DFT results

Ta6Co16Si7 in Fm-3m by r2SCAN => modulus of elasticity in shear 141 GPa, Young modulus 356 GPa
rhombohedral LaHfN2 in R-3m by r2SCAN => modulus of elasticity in shear 114 GPa, Young modulus 284 GPa
monoclinic CsMg6(BF4)F12 in C2/m by r2SCAN => modulus of elasticity in shear 19 GPa, Young modulus 49 GPa
tetragonal NbVO5 in P4/n by r2SCAN => modulus of elasticity in shear 47 GPa, Young modulus 102 GPa
cubic LiCu2O4 in Fd-3m by r2SCAN => modulus of elasticity in shear 54 GPa, Young modulus 143 GPa
orthorhombic Mg3MnCo4Ni in Imma by r2SCAN => modulus of elasticity in shear 54 GPa, Young modulus 140 GPa
orthorhombic CsMoTcO7 in Cmc21 by r²SCAN+U+rVV10 => modulus of elasticity in shear 16 GPa, Young modulus 44 GPa
PbInTe2 in R-3m by r²SCAN+rVV10 => modulus of elasticity in shear 17 GPa, Young modulus 46 GPa
monoclinic Bi4CrWO12 in C2 by r²SCAN+U => modulus of elasticity in shear 37 GPa, Young modulus 93 GPa
cubic Li2NiGa in F-43m by PBEsol => modulus of elasticity in shear 39 GPa, Young modulus 100 GPa
trigonal TaV2In2C2 in P-3m1 by PBEsol => modulus of elasticity in shear 91 GPa, Young modulus 229 GPa
monoclinic Mn3Ga4 in C2/m by r2SCAN => modulus of elasticity in shear 39 GPa, Young modulus 100 GPa
Mg5TeSe3S in R3m by r²SCAN+rVV10 => modulus of elasticity in shear 46 GPa, Young modulus 112 GPa
triclinic MgRu30Zn4Si in P-1 by r2SCAN => modulus of elasticity in shear 136 GPa, Young modulus 349 GPa
cubic Ti6Fe7Al16 in Fm-3m by r2SCAN => modulus of elasticity in shear 84 GPa, Young modulus 205 GPa
hexagonal Hf3InB5 in P-6m2 by PBEsol => modulus of elasticity in shear 101 GPa, Young modulus 258 GPa